* [Cu(NH<sub>3</sub>)<sub>5</sub>(H<sub>2</sub>O)]3+ in water, S = 1 state in an octahedral environment: B3LYP-D4/C-PCM with no outer waters shortest bond length from Cu to ammonia 2.043 Å, longest Cu–NH3 bond length 2.068 Å, Cu–O<sub>w</sub> bond distance 2.102 Å